With r2SCAN+rVV10, we obtain for W_2 cluster on Si(100)-(2×1) with Cl on both dimer atoms, one apiece (minimum-energy geometry found, adsorbate–surface reaction allowed) (remark: this method missed its lab check; an atom lies within the surface; includes the cost of raising sunken adatoms to the surface; it reacts with the surface, and a lower structure may well be missing) an average adatom–adatom binding energy per atom of the cluster, isolated-adatom reference (positive = attractive) of 0.78 eV.

With r2SCAN+rVV10, we obtain for a 4-atom Sn cluster on β-Si<sub>3</sub>N<sub>4</sub>(10-10) with 4.5 NH<sub>2</sub> and 4.5 NH per nm² (best structure from the search, no reaction with the substrate) (remark: this method missed its lab check; may include a change of the surface itself) an average adatom–adatom binding energy per atom of the cluster, isolated-adatom reference (positive = attractive) of 1.20 eV, a detachment energy of one atom to an isolated adatom of 2.34 eV, an average energy per atom needed to remove all atoms of the cluster from the surface to vacuum as free atoms of 2.64 eV and a splitting energy into 2-atom + 2-atom adsorbed clusters of 2.18 eV.